DFT results

r2SCAN+rVV10 predicts that o-holmium manganite (remark: 4f moments left out) has a net magnetization of 0.0 μ_B/atom.

r²SCAN predicts that a HgBeTe2(114) slab in I-42d has a surface formation energy of 0.4 J m-2.

HSE06 predicts that Sr2MgUO6 in P21/c has a theoretical direct band gap of 4.05 eV.

r²SCAN gives TcFe5Al4 in P4/mmm a maximum atomic magnetic moment μ_max of 2.69 μ_B, a μ_0M_s of 0.00 T, an absolute spin polarisation at the Fermi level of 0.00 % and a min(E_non-FM) − EFM of -120 meV per magnetic atom.

r²SCAN predicts that NiRhAl2 in P4/mmm has a Fermi velocity (RMS average) of 5.97 10⁵ m/s, an intraband plasma frequency for a-axis polarisation of 5.50 eV, a ħω_p,b of 5.50 eV and a plasma frequency along the c axis of 5.02 eV.

r²SCAN predicts that Au5Hg8 in I-43m has a ΔHf of 0.1 eV per atom.

PET-MAD, on structures that it relaxed and DFT didn't gives a CaNi3Sb2(100) slab in C2/m (remark: on the second side of (100), next to Ni) an activation energy for H2* dissociation (ML potential energies and geometries) of 0.02 eV, a transition-state energy ETS for dissociative adsorption of H2 (ML force field for both relaxation and energies) of -0.29 eV and a MLIP energy of adjacent coadsorbed H2 fragments (MLIP-relaxed structures) of -0.84 eV.

r2SCAN+rVV10 gives ZnGaON in Pmn21 a theoretical bandgap energy of 1.6 eV.

r2SCAN+rVV10 predicts that Zn3Te2Se in Cc has a ΔHf of -0.6 eV per atom.

r²SCAN gives ScTi in Pbcm a bulk modulus of 67 GPa.

r²SCAN gives Y5Te7 in C2/m a bulk modulus of 52 GPa.

In the lab, ZnTe (F-43m) shows a surface energy of 0.56 J/m² ((110) face, fracture energy, fracture experiments). r2SCAN+rVV10 predicts that a zinc telluride(11-20) slab in P6_422 has a surface formation energy of 0.5 J m-2.